Calculated properties

crystal, space group, case, functional, remark, result
NbWPd2Si2, P21/m, "(010) surface, 5.5 Å film", TM, -, density of states within about 0.2 eV of the Fermi level 0.761 states/eV per atom
Mg₃La₂Zn₃, #160, -, PET-OMAD-S (machine-learned potential), without LO-TO splitting, highest zone-center phonon 222 cm-1
La₈Ag₂Al, #12, -, PET-OMAD-S (machine-learned potential), -, formation energy -0.26 eV/atom
NbW₃Se₇Te, #156, -, r²SCAN+D3(BJ), -, density of states within about 0.4 eV of the Fermi level 0.261 states/eV per atom